Computed values

At the scalar-relativistic r²SCAN level, the helium–sulfur neutral-atom pair in isolation (lowest electronic state identified) shows a highest occupied orbital energy (2 Å apart) of -6.26 eV, a highest occupied orbital energy (2.2 Å apart) of -6.30 eV, a highest occupied orbital energy (2.4 Å apart) of -6.33 eV, a highest occupied orbital energy (2.6 Å apart) of -6.35 eV and a highest occupied orbital energy (2.8 Å apart) of -6.36 eV.

At the scalar-relativistic r²SCAN level, the germanium–indium neutral-atom pair in isolation (lowest electronic state identified) shows a highest occupied orbital energy (1.4 Å apart) of -5.50 eV, a highest occupied orbital energy (1.5 Å apart) of -5.32 eV, a highest occupied orbital energy (1.6 Å apart) of -5.15 eV, a highest occupied orbital energy (1.8 Å apart) of -4.84 eV, a highest occupied orbital energy (2 Å apart) of -4.48 eV and a highest occupied orbital energy (2.2 Å apart) of -4.69 eV.

At the scalar-relativistic r²SCAN level, an isolated pair of neutral Y and Nb atoms (lowest electronic state found) shows a highest occupied orbital energy (1.4 Å apart) of -3.86 eV, a highest occupied orbital energy (1.5 Å apart) of -3.64 eV, a highest occupied orbital energy (1.6 Å apart) of -3.26 eV, a highest occupied orbital energy (1.8 Å apart) of -2.84 eV, a highest occupied orbital energy (2 Å apart) of -3.44 eV and a highest occupied orbital energy (2.2 Å apart) of -3.71 eV.

According to scalar-relativistic r²SCAN, the titanium–molybdenum neutral-atom pair in isolation (lowest electronic state identified) has a highest occupied orbital energy (0.6 Å apart) of -3.21 eV, a highest occupied orbital energy (0.7 Å apart) of -3.01 eV, a highest occupied orbital energy (0.8 Å apart) of -3.28 eV, a highest occupied orbital energy (0.9 Å apart) of -4.50 eV, a highest occupied orbital energy (1 Å apart) of -5.70 eV and a highest occupied orbital energy (1.1 Å apart) of -4.62 eV.

At the scalar-relativistic r²SCAN level, an isolated pair of neutral H and Xe atoms (lowest electronic state found) shows a highest occupied orbital energy (0.05 Å apart) of -2.29 eV, a highest occupied orbital energy (0.07 Å apart) of -2.29 eV, a highest occupied orbital energy (0.1 Å apart) of -2.29 eV, a highest occupied orbital energy (0.125 Å apart) of -2.29 eV, a highest occupied orbital energy (0.15 Å apart) of -2.29 eV and a highest occupied orbital energy (0.2 Å apart) of -2.29 eV.

According to scalar-relativistic r²SCAN, the zinc–barium neutral-atom pair in isolation (lowest electronic state identified) has a highest occupied orbital energy (0.3 Å apart) of -2.81 eV, a highest occupied orbital energy (0.35 Å apart) of -2.97 eV, a highest occupied orbital energy (0.4 Å apart) of -2.29 eV, a highest occupied orbital energy (0.45 Å apart) of -3.44 eV, a highest occupied orbital energy (0.5 Å apart) of -4.10 eV and a highest occupied orbital energy (0.6 Å apart) of -3.02 eV.

At the scalar-relativistic r²SCAN level, the technetium–antimony neutral-atom pair in isolation (lowest electronic state identified) shows a highest occupied orbital energy (2.4 Å apart) of -4.14 eV.

At the scalar-relativistic r²SCAN level, the boron–bromine neutral-atom pair in isolation (lowest electronic state identified) shows a highest occupied orbital energy (0.9 Å apart) of -3.72 eV, a highest occupied orbital energy (1 Å apart) of -4.09 eV, a highest occupied orbital energy (1.1 Å apart) of -4.33 eV, a highest occupied orbital energy (1.2 Å apart) of -4.53 eV, a highest occupied orbital energy (1.3 Å apart) of -4.72 eV and a highest occupied orbital energy (1.4 Å apart) of -4.94 eV.

According to scalar-relativistic r²SCAN, the aluminum–rhenium neutral-atom pair in isolation (lowest electronic state identified) has a highest occupied orbital energy (1.2 Å apart) of -4.30 eV, a highest occupied orbital energy (1.3 Å apart) of -3.86 eV, a highest occupied orbital energy (1.4 Å apart) of -4.20 eV, a highest occupied orbital energy (1.5 Å apart) of -4.40 eV, a highest occupied orbital energy (1.6 Å apart) of -4.55 eV and a highest occupied orbital energy (1.8 Å apart) of -4.86 eV.

According to scalar-relativistic r²SCAN, the fluorine–arsenic neutral-atom pair in isolation (lowest electronic state identified) has a highest occupied orbital energy (0.45 Å apart) of -4.30 eV, a highest occupied orbital energy (0.5 Å apart) of -4.20 eV, a highest occupied orbital energy (0.6 Å apart) of -4.08 eV, a highest occupied orbital energy (0.7 Å apart) of -3.85 eV, a highest occupied orbital energy (0.8 Å apart) of -4.28 eV and a highest occupied orbital energy (0.9 Å apart) of -4.09 eV.

According to scalar-relativistic r²SCAN, an isolated pair of neutral B and C atoms (lowest electronic state found) has a highest occupied orbital energy (1.2 Å apart) of -6.51 eV.

At the scalar-relativistic r²SCAN level, an isolated pair of neutral Hf and Pb atoms (lowest electronic state found) shows a highest occupied orbital energy (1 Å apart) of -4.66 eV, a highest occupied orbital energy (1.1 Å apart) of -4.49 eV, a highest occupied orbital energy (1.2 Å apart) of -4.83 eV, a highest occupied orbital energy (1.3 Å apart) of -5.07 eV, a highest occupied orbital energy (1.4 Å apart) of -4.87 eV and a highest occupied orbital energy (1.5 Å apart) of -4.72 eV.

At the scalar-relativistic r²SCAN level, the boron–mercury neutral-atom pair in isolation (lowest electronic state identified) shows a highest occupied orbital energy (1.8 Å apart) of -4.59 eV, a highest occupied orbital energy (2 Å apart) of -4.50 eV and a highest occupied orbital energy (2.2 Å apart) of -4.43 eV.

At the scalar-relativistic r²SCAN level, the vanadium–lutetium neutral-atom pair in isolation (lowest electronic state identified) shows a highest occupied orbital energy (0.3 Å apart) of -5.13 eV, a highest occupied orbital energy (0.35 Å apart) of -6.19 eV, a highest occupied orbital energy (0.4 Å apart) of -5.94 eV, a highest occupied orbital energy (0.45 Å apart) of -5.81 eV, a highest occupied orbital energy (0.5 Å apart) of -5.57 eV and a highest occupied orbital energy (0.6 Å apart) of -5.18 eV.

At the scalar-relativistic r²SCAN level, the aluminum–tellurium neutral-atom pair in isolation (lowest electronic state identified) shows a highest occupied orbital energy (1.8 Å apart) of -5.49 eV, a highest occupied orbital energy (2 Å apart) of -5.87 eV and a highest occupied orbital energy (2.2 Å apart) of -6.02 eV.

At the scalar-relativistic r²SCAN level, an isolated pair of neutral N and Ar atoms (lowest electronic state found) shows a highest occupied orbital energy (0.1 Å apart) of -3.14 eV, a highest occupied orbital energy (0.125 Å apart) of -3.27 eV, a highest occupied orbital energy (0.15 Å apart) of -3.46 eV, a highest occupied orbital energy (0.2 Å apart) of -3.76 eV, a highest occupied orbital energy (0.25 Å apart) of -3.87 eV and a highest occupied orbital energy (0.3 Å apart) of -3.86 eV.

At the scalar-relativistic r²SCAN level, an isolated pair of neutral Ne and Cd atoms (lowest electronic state found) shows a highest occupied orbital energy (0.5 Å apart) of -5.52 eV, a highest occupied orbital energy (0.6 Å apart) of -5.45 eV, a highest occupied orbital energy (0.7 Å apart) of -4.22 eV, a highest occupied orbital energy (0.8 Å apart) of -3.89 eV, a highest occupied orbital energy (0.9 Å apart) of -3.56 eV and a highest occupied orbital energy (1 Å apart) of -3.07 eV.

At the scalar-relativistic r²SCAN level, the lithium–aluminum neutral-atom pair in isolation (lowest electronic state identified) shows a highest occupied orbital energy (0.05 Å apart) of -7.70 eV, a highest occupied orbital energy (0.07 Å apart) of -8.11 eV, a highest occupied orbital energy (0.1 Å apart) of -7.77 eV, a highest occupied orbital energy (0.125 Å apart) of -7.54 eV, a highest occupied orbital energy (0.15 Å apart) of -7.21 eV and a highest occupied orbital energy (0.2 Å apart) of -6.80 eV.

According to scalar-relativistic r²SCAN, the neon–krypton neutral-atom pair in isolation (lowest electronic state identified) has a highest occupied orbital energy (0.15 Å apart) of -4.19 eV, a highest occupied orbital energy (0.2 Å apart) of -4.07 eV, a highest occupied orbital energy (0.25 Å apart) of -4.07 eV, a highest occupied orbital energy (0.3 Å apart) of -3.24 eV, a highest occupied orbital energy (0.35 Å apart) of -3.94 eV and a highest occupied orbital energy (0.4 Å apart) of -4.22 eV.

According to scalar-relativistic r²SCAN, the xenon–cesium neutral-atom pair in isolation (lowest electronic state identified) has a highest occupied orbital energy (0.35 Å apart) of -3.74 eV, a highest occupied orbital energy (0.4 Å apart) of -3.51 eV, a highest occupied orbital energy (0.45 Å apart) of -4.57 eV, a highest occupied orbital energy (0.5 Å apart) of -7.61 eV, a highest occupied orbital energy (0.6 Å apart) of -5.06 eV and a highest occupied orbital energy (0.7 Å apart) of -3.81 eV.

According to scalar-relativistic r²SCAN, the silicon–bismuth neutral-atom pair in isolation (lowest electronic state identified) has a highest occupied orbital energy (1.2 Å apart) of -3.89 eV, a highest occupied orbital energy (1.3 Å apart) of -4.19 eV, a highest occupied orbital energy (1.4 Å apart) of -4.53 eV, a highest occupied orbital energy (1.5 Å apart) of -4.89 eV, a highest occupied orbital energy (1.6 Å apart) of -5.24 eV and a highest occupied orbital energy (1.8 Å apart) of -5.83 eV.

At the scalar-relativistic r²SCAN level, the fluorine–cobalt neutral-atom pair in isolation (lowest electronic state identified) shows a highest occupied orbital energy (1.5 Å apart) of -4.76 eV.

According to scalar-relativistic r²SCAN, a pair of neutral Ne atoms in vacuum (lowest electronic state identified) has a highest occupied orbital energy (1.4 Å apart) of -8.42 eV, a highest occupied orbital energy (1.5 Å apart) of -9.72 eV, a highest occupied orbital energy (1.6 Å apart) of -10.70 eV, a highest occupied orbital energy (1.8 Å apart) of -12.00 eV, a highest occupied orbital energy (2 Å apart) of -12.76 eV and a highest occupied orbital energy (2.2 Å apart) of -13.22 eV.

At the scalar-relativistic r²SCAN level, the carbon–tantalum neutral-atom pair in isolation (lowest electronic state identified) shows a highest occupied orbital energy (1.1 Å apart) of -3.97 eV, a highest occupied orbital energy (1.2 Å apart) of -4.20 eV, a highest occupied orbital energy (1.3 Å apart) of -4.52 eV, a highest occupied orbital energy (1.4 Å apart) of -4.85 eV and a highest occupied orbital energy (1.5 Å apart) of -5.10 eV.

At the scalar-relativistic r²SCAN level, the nickel–arsenic neutral-atom pair in isolation (lowest electronic state identified) shows a highest occupied orbital energy (0.6 Å apart) of -4.75 eV, a highest occupied orbital energy (0.7 Å apart) of -6.27 eV, a highest occupied orbital energy (0.8 Å apart) of -6.60 eV, a highest occupied orbital energy (0.9 Å apart) of -5.19 eV, a highest occupied orbital energy (1 Å apart) of -4.99 eV and a highest occupied orbital energy (1.1 Å apart) of -5.43 eV.

At the scalar-relativistic r²SCAN level, the neon–phosphorus neutral-atom pair in isolation (lowest electronic state identified) shows a highest occupied orbital energy (1.4 Å apart) of -4.04 eV, a highest occupied orbital energy (1.5 Å apart) of -4.17 eV, a highest occupied orbital energy (1.6 Å apart) of -4.28 eV, a highest occupied orbital energy (1.8 Å apart) of -4.29 eV, a highest occupied orbital energy (2 Å apart) of -5.09 eV and a highest occupied orbital energy (2.2 Å apart) of -5.68 eV.

At the scalar-relativistic r²SCAN level, the scandium–yttrium neutral-atom pair in isolation (lowest electronic state identified) shows a highest occupied orbital energy (2 Å apart) of -2.65 eV, a highest occupied orbital energy (2.2 Å apart) of -2.81 eV and a highest occupied orbital energy (2.4 Å apart) of -2.68 eV.

At the scalar-relativistic r²SCAN level, the iron–cadmium neutral-atom pair in isolation (lowest electronic state identified) shows a highest occupied orbital energy (0.7 Å apart) of -4.72 eV, a highest occupied orbital energy (0.8 Å apart) of -4.86 eV, a highest occupied orbital energy (0.9 Å apart) of -4.80 eV, a highest occupied orbital energy (1 Å apart) of -4.95 eV, a highest occupied orbital energy (1.1 Å apart) of -4.77 eV and a highest occupied orbital energy (1.2 Å apart) of -4.23 eV.

According to scalar-relativistic r²SCAN, the copper–cesium neutral-atom pair in isolation (lowest electronic state identified) has a highest occupied orbital energy (0.3 Å apart) of -3.66 eV, a highest occupied orbital energy (0.35 Å apart) of -5.32 eV, a highest occupied orbital energy (0.45 Å apart) of -3.02 eV, a highest occupied orbital energy (0.5 Å apart) of -3.37 eV, a highest occupied orbital energy (0.6 Å apart) of -2.73 eV and a highest occupied orbital energy (0.7 Å apart) of -2.05 eV.

At the scalar-relativistic r²SCAN level, the gallium–lead neutral-atom pair in isolation (lowest electronic state identified) shows a highest occupied orbital energy (2.4 Å apart) of -4.68 eV.

According to scalar-relativistic r²SCAN, an isolated pair of neutral Sr and Zr atoms (lowest electronic state found) has a highest occupied orbital energy (2.2 Å apart) of -3.18 eV, a highest occupied orbital energy (2.4 Å apart) of -3.26 eV and a highest occupied orbital energy (2.6 Å apart) of -3.19 eV.

According to scalar-relativistic r²SCAN, the phosphorus–iron neutral-atom pair in isolation (lowest electronic state identified) has a highest occupied orbital energy (1.8 Å apart) of -5.12 eV and a highest occupied orbital energy (2 Å apart) of -5.14 eV.